Compound & Symmetry & Theory & Result \\
\hline
monoclinic Ba3SbP & P21/c & r2SCAN + SOC & r2SCAN gap with the coupling 0.96 eV \\
tetragonal PtSn4 & P4/nbm & DFT (r2SCAN) & field gradient Vzz (Sn) -5.06 ×10²¹ V/m²; field gradient's asymmetry (Sn) 0.29 \\
orthorhombic Fe2CoNi3 & Cmmm & DFT (r2SCAN) & volume 11.0 Å³/atom \\
tetragonal MgTa2Ir3 & P4/mmm & DFT (r2SCAN) & interband ε2 (0.5 eV) 69; interband ε2 (0.75 eV) 42; interband ε2 (1 eV) 23; interband ε2 (1.25 eV) 17; interband ε2 (1.5 eV) 16; interband ε2 (2 eV) 20 \\
tetragonal SrIrGe2Si & I4mm & DFT (r2SCAN) & states at the Fermi level per eV per atom of its element (Sr 4d) 0.21; states at the Fermi level per eV per atom of its element (Ir 5d) 0.38; states at the Fermi level per eV per atom of its element (Ge 4s) 0.045; states at the Fermi level per eV per atom of its element (Ge 4p) 0.21; states at the Fermi level per eV per atom of its element (Si 3p) 0.38 \\
W2Co21B6 & Fm-3m & DFT (r2SCAN) & states at the Fermi level per eV per atom of its element (W 5d) 0.43; states at the Fermi level per eV per atom of its element (Co 3d) 0.89; states at the Fermi level per eV per atom of its element (B 2p) 0.15 \\
NaV2O4 & C2/c & r2SCAN+U & bulk modulus 83 GPa \\
LaGaSe2 & Pmc21 & r2SCAN+rVV10 & bulk over shear modulus 1.64; longitudinal sound speed 4.37 km/s; transverse sound speed 2.53 km/s; mean sound speed 2.81 km/s; Debye temperature 288 K; minimum lattice thermal conductivity 0.62 W/(m K) \\
hexagonal ZrBe5 & P6/mmm & DFT (r2SCAN) & volume 10.4 Å³/atom \\
Hf2Pd3Pt & P4mm & DFT (r2SCAN) & resistivity times mean free path along worst axis 17.6 ×10⁻¹⁶ Ω m² \\
trigonal CrW2O6 & P3 & r2SCAN+U & electron effective mass 4.00 m_e \\
orthorhombic NbReSi & Ima2 & DFT (r2SCAN) & mean interband ε2 from 800 to 2500 nm 33 \\
rhombohedral Ta7Cr6 & R-3m & DFT (r2SCAN) & magnetisation 0.014 T; spin polarisation at Fermi level 0.0 % \\
orthorhombic LaY3Bi4 & Cmmm & r2SCAN+rVV10 & field gradient Vzz (La) -0.48 ×10²¹ V/m²; field gradient's asymmetry (La) 0.10; quadrupole coupling size (La) 2.39 MHz; highest NQR line (La) 0.511 MHz \\
tetragonal Hf2Pt9Al & P4/mmm & DFT (r2SCAN) & resistivity times mean free path along worst axis 34.6 ×10⁻¹⁶ Ω m² \\
monoclinic La4CSe2S & P2/m & r2SCAN+rVV10 & plasma frequency 2.82 eV; rms Fermi velocity 4.75 ×10⁵ m/s; resistivity times mean free path 31.8 ×10⁻¹⁶ Ω m²; lowest plasma frequency 2.57 eV; highest plasma frequency 3.13 eV; resistivity times mean free path along best axis 26.2 ×10⁻¹⁶ Ω m² \\
tetragonal TlPuO & P4/nmm & DFT (r2SCAN) & field gradient Vzz (Tl) -19.5 ×10²¹ V/m²; field gradient's asymmetry (Tl) 0.14; field gradient Vzz (O) 0.63 ×10²¹ V/m²; field gradient's asymmetry (O) 0.36; quadrupole coupling size (O) 0.391 MHz; highest NQR line (O) 0.115 MHz \\
orthorhombic HfCu6Al6 & Immm & DFT (r2SCAN) & electrons per atom (filled shells, Hf 5d) 3.4; band centre from the Fermi level (filled shells, Hf 5d) -2.37 eV; electrons per atom (filled shells, Cu 3d) 9.7; band centre from the Fermi level (filled shells, Cu 3d) -3.91 eV; electrons per atom (filled shells, Al 3p) 2.5; band centre from the Fermi level (filled shells, Al 3p) -4.04 eV \\
RaIn2Po4 & I422 & r2SCAN shifted to the HSE06 gap + SOC & refractive index at long wavelengths 3.27; electronic permittivity 10.7; refractive index at 589 nm 3.09; birefringence at long wavelengths 0.550; birefringence at 589 nm 0.351; onset of direct absorption at 1 per μm 1.14 eV \\
orthorhombic CaYAgTe2S & Cmcm & r2SCAN+rVV10 shifted to the HSE06 gap & computed onset above band gap 0.55 eV; onset of direct absorption at 10 per μm 2.84 eV; direct absorption at 589 nm 1.7 per μm; efficiency of an ideal solar cell 0.5 μm thick by direct absorption 15.5 % \\
La7OsBr12 & R-3 & r2SCAN+rVV10 & net spin moment (with spin-orbit coupling) 1.01 μB per formula unit \\
tetragonal Y2Au3Al4Si & P-4m2 & DFT (r2SCAN) & unscreened plasma energy of free electrons 4.79 eV; least unscreened plasma energy over polarisations 3.33 eV; lowest plasmon 14.28 eV; sunlight absorbed by an opaque piece 40 %; daylight through a 10 nm film 24 %; width of hyperbolic range 0.00 eV \\
orthorhombic Ca3IrCu & Pmmn & DFT (r2SCAN) & reflectance (450 nm) 43 %; reflectance (550 nm) 49 %; reflectance (633 nm) 49 %; reflectance (650 nm) 50 % \\
orthorhombic YSbTe & Pnma & r2SCAN+rVV10 & nearest neighbours (Sb–Sb) 2.88 Å; nearest neighbours (Y–Sb) 3.16 Å; nearest neighbours (Y–Te) 3.16 Å \\
triclinic CdBiSb & P-1 & r2SCAN+rVV10 & mean Bader charge (Cd) 0.17 e; mean Bader charge (Bi) 0.11 e; mean Bader charge (Sb) -0.28 e \\
Pd5Ag2Te & I4mm & DFT (r2SCAN) & density 11 g/cm³ \\
monoclinic KNa2Ni2O4 & P21/c & r2SCAN+U & other spins edge below the valence band top 0.07 eV; other spins edge above the conduction band bottom 0.34 eV \\
Ca3MgO4 & P4/mmm & DFT (r2SCAN) & formation energy -3.07 eV/atom \\
KMgZnBr5 & C2/c & r2SCAN+rVV10 shifted to the HSE06 gap & refractive index at 589 nm (at 5° from a) 1.82; refractive index at 589 nm (along b) 1.83; refractive index at 589 nm (nearly perpendicular to the ab plane) 1.85 \\
orthorhombic Sr2ZrO4 & Pbam & DFT (r2SCAN) & field gradient Vzz (Sr) -8.17 ×10²¹ V/m²; field gradient's asymmetry (Sr) 0.19; quadrupole coupling size (Sr) 60.2 MHz; highest NQR line (Sr) 10.0 MHz; field gradient Vzz (Zr) 12.9 ×10²¹ V/m²; field gradient's asymmetry (Zr) 0.97 \\
rhombohedral KNaPa2O6 & R3 & DFT (r2SCAN) & formation energy -3.32 eV/atom \\
hexagonal Ca2RuAl3 & P63/mmc & DFT (r2SCAN) & unscreened plasma energy of free electrons 3.09 eV; least unscreened plasma energy over polarisations 2.89 eV; lowest plasmon 14.60 eV; sunlight absorbed by an opaque piece 44 %; daylight through a 10 nm film 21 %; width of hyperbolic range 0.00 eV \\